Formula, Space group, Theory, Result
Ti₃Se₂, No. 139, LDA, density of states within about 0.4 eV of the Fermi level 0.641 states/eV per atom
TiZn₂, No. 164, WC, density of states within about 0.2 eV of the Fermi level 0.586 states/eV per atom